Calculated properties

formula & case & theory & remark & Pd 3d5/2 core-level binding energy relative to E$_{F}$ (calibrated against one experimental peak) [eV] & E$_{B}$(Pd 3d5/2) − E$_{B}$(substrate Pd 3d5/2) [eV] \\
\hline
pristine palladium (111) substrate & surface Pd atom (bonded to 9 Pd, and to N of the adsorbate; 0.2 Å above the adsorbate-free surface's top heavy atom; one of 2 alike) beside the adsorbed product of the step Ti(NMe2)4 → Ti(NMe2)3* + NMe2*, θ = 0.95 nm⁻² & PBEsol ΔSCF on r2SCAN+rVV10 geometries & its lab check passed, but had no case like this; the product may have lower forms & 335.23 & 0.15 \\